Crystal	Symmetry	Functional	Result
Ba$_4$CePu$_3$O$_{12}$	Cm, No. 8	r2SCAN+U	magnetization 0.41 T
Ag$_3$MnO$_4$	C2/m, No. 12	r2SCAN+U	magnetization 0.26 T; degree of spin polarisation at the Fermi energy 24 %
Ca2Cu3O4Br2	I4/mmm	r2SCAN+U	magnetization 0.063 T
FePd3Cu	Cmcm	r2SCAN	magnetization 0.71 T; degree of spin polarisation at the Fermi energy -40 %
K3PdF6	P21/c	r2SCAN	magnetization 0.068 T
In$_5$Np$_2$Cl$_{12}$	C2/m, No. 12	r2SCAN+U	magnetization 0.15 T
C26H22CuN8O12	P-1	r2SCAN+rVV10	magnetization 0.018 T
Y$_5$Ir$_4$Sn	P4/mmm, No. 123	r2SCAN	magnetization 0.004 T; degree of spin polarisation at the Fermi energy 7 %
Cs$_2$KSnF$_8$	P2/m, No. 10	r2SCAN	magnetization 0.046 T
K$_2$U$_2$VSe$_6$	C2/m, No. 12	r2SCAN+rVV10	magnetization 0.25 T
Sr$_2$RhIr$_3$As$_4$	P$\bar{4}$m2, No. 115	r2SCAN	magnetization 0.022 T; degree of spin polarisation at the Fermi energy 22 %
Na$_3$NiSiO$_4$(CO$_3$)	P2$_1$/m, No. 11	r2SCAN+U	magnetization 0.080 T
CuLi<sub>6</sub>B<sub>4</sub>O<sub>10</sub>	P1	r2SCAN+U	magnetization 0.060 T
La$_2$CoIrO$_6$	P2$_1$/c, No. 14	r2SCAN+U	magnetization 0.37 T
BaLa	P4/nmm, No. 129	r2SCAN	magnetization 0.012 T; degree of spin polarisation at the Fermi energy -36 %
HfCrAl6	P4/mmm	r2SCAN	magnetization 0.30 T; degree of spin polarisation at the Fermi energy -7 %